When a neutral Nb vacancy in tetragonal NbO4Zr (P-4m2, No. 115) (calculated in a cell of 24 atoms) is calculated with DFT-PBE, the electronic DOS in a window of about ±0.4 eV centered on the Fermi energy is 0.251 states/eV per atom.

We ran DFT (r2SCAN) on tetragonal AgCuNi4SbSn (I-4m2, No. 119) and found that its electronic DOS in a window of about ±0.4 eV centered on the Fermi energy is 0.505 states/eV per atom.

When a neutral Ge vacancy in rhombohedral GeP3 (R-3m, No. 166) (calculated in a cell of 32 atoms) is calculated with DFT (r2SCAN), the electronic DOS in a window of about ±0.4 eV centered on the Fermi energy is 0.191 states/eV per atom.

We ran DFT (LDA) on a neutral As vacancy in trigonal AsGa3PSb (P3m1, No. 156) (calculated in a cell of 24 atoms) and found that its electronic DOS in a window of about ±0.4 eV centered on the Fermi energy is 0.222 states/eV per atom.

We ran DFT-PBE on As at the Si position (6-fold site) in monoclinic NiPdSi2 (P2_1/m, No. 11) (1 out of 16) and found that its electronic DOS in a window of about ±0.4 eV centered on the Fermi energy is 0.339 states/eV per atom.

When orthorhombic Hf3SnZr2 (Pmm2, No. 25) is calculated with DFT-PBE, the electronic DOS in a window of about ±0.4 eV centered on the Fermi energy is 0.901 states/eV per atom.

When orthorhombic AlC4HfZr2 (Pmmm, No. 47) is calculated with DFT (LDA), the electronic DOS in a window of about ±0.4 eV centered on the Fermi energy is 0.378 states/eV per atom.

We ran DFT-PBEsol on N at the C position (4-fold site) in hexagonal Al3C3In (P-6m2, No. 187) (N doping level: 16.7%) and found that its electronic DOS in a window of about ±0.4 eV centered on the Fermi energy is 0.237 states/eV per atom.